adsorbed InCl<sub>3</sub> on Si(111):H with every surface Si site bearing one H, coverage 0.87 per nm², intact | r2SCAN+rVV10 | shortest adsorbate–surface In–H distance: 2.04 angstrom | largest change in d(In–Cl) from the free to the adsorbed molecule: 0.023 angstrom